Compound  Symmetry  Functional  Remark  Hole eff. mass (directional harmonic avg.) [m₀]
Lu2CN2O2  P6_3/mmc, hexagonal  DFT (PBEsol)  doubtful: two programs disagree under PBEsol  6.231